bare Mo(110) slab, Cl atom (bonded to 3 Mo of the surface; one of 3 alike) of reacted SiMeCl3 (split into CH3Si (on Mo) and 3 × Cl (on Mo)), coverage 0.89 per nm² | r2SCAN+rVV10 (remark: other products may be lower) | length of the shortest bond from chlorine to surface molybdenum: 2.54 angstrom | longest Cl–Mo bond length to the surface: 2.55 angstrom | vertical position with respect to the top non-H surface atom prior to adsorption: 1.9 angstrom